Formula, Space group, System, Theory, Remark, Result
(112̄0)-oriented Al₄Co₂Ni surface, "R3m, no. 160", 6.8 Å thick film, AM05, -, net magnetic moment 0.25 μB/atom
BiHg₂I₃Zn, "Pm, no. 6", -, PBEsol, -, volume 39.6 Å³/atom
Pd5Zn4Al, P4/mmm, "(110) surface, 4.4 Å film", HSE12s, -, work function 4.47 eV
Hf₂Mn₂S₈Zr, "C2, no. 5", -, r2SCAN, -, volume 21.5 Å³/atom
Cu₂Sn₃, -, "(0001) slab, ~13 Å thick", r2SCAN, -, density of states within about 0.2 eV of the Fermi level 0.479 states/eV per atom
lanthanum yttrium oxide, "C2/m, no. 12", -, PBEsol, -, volume 14.7 Å³/atom
Bi₄La₃LuO₄S₈, "I4mm, no. 107", -, r2SCAN+D3(BJ), -, volume 22.2 Å³/atom
Ca₆FO₅, "C2/m, no. 12", "chlorine incorporated on the oxygen sublattice (Cl_O) (site 3 of 3), 1 of 15 replaced", PBEsol, -, density of states within about 0.4 eV of the Fermi level 0.225 states/eV per atom
CoLaPt₃Rh, "Imma, no. 74", -, PBEsol, not the ground state, bulk modulus 182 GPa
Ga₇Hf, "Fm3̄m, no. 225", "tin incorporated on the gallium sublattice (Sn_Ga) (next to 12 Ga), 1 of 28 replaced", r2SCAN, -, substitution energy 0.61 eV
Li2Cu2In8As3PS8, Pm, -, PET-OMat-S (machine-learned potential), -, bulk modulus 49 GPa
Al₃Ga₂In₂N₇, "Cm, no. 8", -, r2SCAN, -, mean distance from In to its 4 nearest neighbours 2.142 Å; mean distance from Ga to its 4 nearest neighbours 1.963 Å